Calculated properties

hybrid DFT (HSE06) run on monoclinic HfO2 in P21/c, strontium-sulfur pair (Sr(Hf)–S(O)), charge +1, spin 1/2, on the O site with 3 Hf at a mean 2.08 Å, about C1 symmetry, nucleus: O with 4 Hf at 2.12 to 2.28 Å, 2.8 Å from the atom with the most spin (remark: this charge is never the stable one) finished: ¹⁷O principal hyperfine coupling constant (smallest in magnitude) = -2.34 MHz, ¹⁷O principal hyperfine coupling constant (middle by magnitude) = -2.52 MHz, ¹⁷O principal hyperfine coupling constant (largest in magnitude) = -8.99 MHz, core-polarization contribution to the ¹⁷O isotropic hyperfine coupling constant = 1.50 MHz
hybrid DFT (HSE06) run on monoclinic ZrO2 in P21/c, tantalum-magnesium pair (Ta(Zr)–Mg(Zr)), charge -2, spin 1/2, about C1 symmetry, nucleus: O with 3 Zr at 2.13 to 2.27 Å and 1 Ta at 2.19 Å, 2.19 Å from the atom with the most spin finished: ¹⁷O principal hyperfine coupling constant (smallest in magnitude) = 3.70 MHz, ¹⁷O principal hyperfine coupling constant (middle by magnitude) = 5.35 MHz, ¹⁷O principal hyperfine coupling constant (largest in magnitude) = -7.03 MHz, core-polarization contribution to the ¹⁷O isotropic hyperfine coupling constant = 1.57 MHz
hybrid DFT (HSE06) run on β-Ga2O3, vacancy-indium pair (Va(O)–In(Ga)), charge +1, spin 1/2, on the Ga site with 4 O at a mean 1.84 Å and the O site with 3 Ga at a mean 1.91 Å, about Cs symmetry, nucleus: O with 2 Ga at 1.82 to 1.92 Å and 1 In at 2.05 Å, 2.05 Å from the atom with the most spin, mean of 2 alike (remark: this charge is never the stable one) finished: ¹⁷O principal hyperfine coupling constant (smallest in magnitude) = -20.9 MHz, ¹⁷O principal hyperfine coupling constant (middle by magnitude) = -21.4 MHz, ¹⁷O principal hyperfine coupling constant (largest in magnitude) = -52.3 MHz, core-polarization contribution to the ¹⁷O isotropic hyperfine coupling constant = 8.12 MHz
hybrid DFT (HSE06) run on α-Al2O3, zinc-hafnium pair (Zn(Al)–Hf(Al)), charge -1, spin 1/2, about C1 symmetry, nucleus: O with 3 Al at 1.81 to 1.94 Å and 1 Hf at 2.08 Å, 2.08 Å from the atom with the most spin finished: ¹⁷O principal hyperfine coupling constant (smallest in magnitude) = 8.64 MHz, ¹⁷O principal hyperfine coupling constant (middle by magnitude) = -9.15 MHz, ¹⁷O principal hyperfine coupling constant (largest in magnitude) = 9.81 MHz, core-polarization contribution to the ¹⁷O isotropic hyperfine coupling constant = 2.88 MHz
hybrid DFT (HSE06) run on low quartz (SiO2), technetium substitutional on silicon (Tc(Si)), charge +1, spin 1, about C2 symmetry, nucleus: O with 2 Si at 1.60 to 1.62 Å, 3.98 Å from the atom with the most spin, mean of 2 alike finished: ¹⁷O principal hyperfine coupling constant (smallest in magnitude) = -0.01 MHz, ¹⁷O principal hyperfine coupling constant (middle by magnitude) = 0.07 MHz, ¹⁷O principal hyperfine coupling constant (largest in magnitude) = -1.23 MHz, core-polarization contribution to the ¹⁷O isotropic hyperfine coupling constant = 0.23 MHz